When P (Pm) is calculated with r2SCAN+rVV10, the monolayer EA is 3.91 eV, the layer thickness d (between outermost atomic centres) is 3.45 angstrom, the interlayer distance in the bulk crystal is 7.29 angstrom and the shortest interlayer contact is 3.84 angstrom. We ran r2SCAN+rVV10 on TlTeF5 (Pnma) and found that its monolayer EA is 2.47 eV, its layer thickness d (between outermost atomic centres) is 6.64 angstrom, its interlayer distance in the bulk crystal is 8.28 angstrom and its shortest interlayer contact is 2.88 angstrom. When CrAgBr4 (P2/m) is calculated with r2SCAN+U+rVV10, the monolayer EA is 5.40 eV, the layer thickness d (between outermost atomic centres) is 2.93 angstrom, the interlayer distance in the bulk crystal is 6.02 angstrom and the shortest interlayer contact is 3.67 angstrom. We ran r2SCAN+rVV10 on AuAsSe (Pca2_1) and found that its monolayer EA is 3.89 eV, its layer thickness d (between outermost atomic centres) is 1.72 angstrom, its interlayer distance in the bulk crystal is 4.04 angstrom and its shortest interlayer contact is 3.33 angstrom. When PaPbCl6 (C2/m) is calculated with r2SCAN+rVV10, the monolayer EA is 4.25 eV, the M_tot (monolayer) is 1 μB per formula unit, the layer thickness d (between outermost atomic centres) is 3.64 angstrom, the interlayer distance in the bulk crystal is 5.42 angstrom and the shortest interlayer contact is 3.62 angstrom. We ran r2SCAN+rVV10 on PdPoBr2 (P2_1/m) and found that its monolayer EA is 5.50 eV, its layer thickness d (between outermost atomic centres) is 6.91 angstrom, its interlayer distance in the bulk crystal is 7.93 angstrom and its shortest interlayer contact is 3.65 angstrom. When Pt2PdTe6 (P-31m) is calculated with r2SCAN+rVV10, the monolayer EA is 4.30 eV, the layer thickness d (between outermost atomic centres) is 2.81 angstrom, the single-layer strain on separation from the parent crystal is -2.2 %, the interlayer distance in the bulk crystal is 5.25 angstrom and the shortest interlayer contact is 3.42 angstrom. When YOAt (P4/nmm) is calculated with r2SCAN+rVV10, the monolayer EA is 2.54 eV, the layer thickness d (between outermost atomic centres) is 6.15 angstrom, the single-layer strain on separation from the parent crystal is 0.0 %, the interlayer distance in the bulk crystal is 9.48 angstrom and the shortest interlayer contact is 4.36 angstrom. We ran r2SCAN+rVV10 on Pd2S3 (Pmmn) and found that its monolayer EA is 4.62 eV, its layer thickness d (between outermost atomic centres) is 3.58 angstrom, its interlayer distance in the bulk crystal is 6.41 angstrom and its shortest interlayer contact is 3.49 angstrom. When Fe2MnI6Br2 (P-3) is calculated with r2SCAN+U+rVV10, the monolayer EA is 5.67 eV, the M_tot (monolayer) is 5 μB per formula unit, the layer thickness d (between outermost atomic centres) is 9.64 angstrom, the single-layer strain on separation from the parent crystal is 0.0 %, the interlayer distance in the bulk crystal is 9.73 angstrom and the shortest interlayer contact is 3.98 angstrom. When VMn2I6 (C2/m) is calculated with r2SCAN+U+rVV10, the monolayer EA is 3.22 eV, the M_tot (monolayer) is 13 μB per formula unit, the layer thickness d (between outermost atomic centres) is 3.36 angstrom, the single-layer strain on separation from the parent crystal is 0.0 %, the interlayer distance in the bulk crystal is 6.83 angstrom and the shortest interlayer contact is 4.23 angstrom. We ran r2SCAN+rVV10 on TlAuBr6 (P-1) and found that its monolayer EA is 5.67 eV, its layer thickness d (between outermost atomic centres) is 4.48 angstrom, its interlayer distance in the bulk crystal is 5.93 angstrom and its shortest interlayer contact is 3.25 angstrom. When ZrSe2 (P-6m2) (layer: kind 3 of 3) is calculated with r2SCAN+rVV10, the monolayer EA is 5.15 eV, the layer thickness d (between outermost atomic centres) is 3.13 angstrom, the single-layer strain on separation from the parent crystal is 1.4 %, the interlayer distance in the bulk crystal is 6.42 angstrom and the shortest interlayer contact is 3.79 angstrom. When GaTeCl (Pnnm) is calculated with r2SCAN+rVV10, the monolayer EA is 4.10 eV, the layer thickness d (between outermost atomic centres) is 5.20 angstrom, the interlayer distance in the bulk crystal is 7.20 angstrom and the shortest interlayer contact is 3.48 angstrom. We ran r2SCAN+rVV10 on RhSbSe4 (C2/m) and found that its monolayer EA is 4.96 eV, its layer thickness d (between outermost atomic centres) is 3.01 angstrom, its single-layer strain on separation from the parent crystal is -0.3 %, its interlayer distance in the bulk crystal is 5.86 angstrom and its shortest interlayer contact is 3.68 angstrom. When Bi2GeS4 (R-3m) is calculated with r2SCAN+rVV10, the monolayer EA is 5.11 eV, the layer thickness d (between outermost atomic centres) is 9.74 angstrom, the single-layer strain on separation from the parent crystal is -0.2 %, the interlayer distance in the bulk crystal is 12.52 angstrom and the shortest interlayer contact is 3.61 angstrom. We ran r2SCAN+rVV10 on ThSe2Br2 (C2/m) and found that its monolayer EA is 3.90 eV, its layer thickness d (between outermost atomic centres) is 4.46 angstrom, its interlayer distance in the bulk crystal is 6.65 angstrom and its shortest interlayer contact is 3.54 angstrom. When MnCo2O6 (Cmce) is calculated with r2SCAN+U+rVV10, the monolayer EA is 7.05 eV, the M_tot (monolayer) is 3 μB per formula unit, the layer thickness d (between outermost atomic centres) is 1.88 angstrom, the interlayer distance in the bulk crystal is 4.44 angstrom and the shortest interlayer contact is 2.92 angstrom. When SnAu2SrS4 (I222) is calculated with r2SCAN+rVV10, the monolayer EA is 3.74 eV, the layer thickness d (between outermost atomic centres) is 2.94 angstrom, the interlayer distance in the bulk crystal is 4.02 angstrom and the shortest interlayer contact is 3.11 angstrom. We ran r2SCAN+rVV10 on SnOF2 (Pca21) and found that its monolayer EA is 7.40 eV, its layer thickness d (between outermost atomic centres) is 5.79 angstrom, its single-layer strain on separation from the parent crystal is 0.0 %, its interlayer distance in the bulk crystal is 7.51 angstrom and its shortest interlayer contact is 2.70 angstrom. When Bi2Ge2Te5 (P-3m1) is calculated with r2SCAN+rVV10, the monolayer EA is 4.17 eV, the layer thickness d (between outermost atomic centres) is 14.44 angstrom, the single-layer strain on separation from the parent crystal is -0.2 %, the interlayer distance in the bulk crystal is 17.43 angstrom and the shortest interlayer contact is 3.91 angstrom. We ran r2SCAN+rVV10 on MoTe2 (P63mc) and found that its monolayer EA is 3.90 eV, its layer thickness d (between outermost atomic centres) is 3.59 angstrom, its single-layer strain on separation from the parent crystal is -0.2 %, its interlayer distance in the bulk crystal is 7.18 angstrom and its shortest interlayer contact is 4.08 angstrom. We ran r2SCAN+U+rVV10 on SnCoBr6 (C2/c) and found that its monolayer EA is 5.07 eV, its M_tot (monolayer) is 3 μB per formula unit, its layer thickness d (between outermost atomic centres) is 3.04 angstrom, its single-layer strain on separation from the parent crystal is 0.2 %, its interlayer distance in the bulk crystal is 6.21 angstrom and its shortest interlayer contact is 3.83 angstrom. We ran r2SCAN+rVV10 on WSe2 (P6_3mc) and found that its monolayer EA is 3.67 eV, its layer thickness d (between outermost atomic centres) is 3.33 angstrom, its single-layer strain on separation from the parent crystal is 0.0 %, its interlayer distance in the bulk crystal is 6.63 angstrom and its shortest interlayer contact is 3.77 angstrom.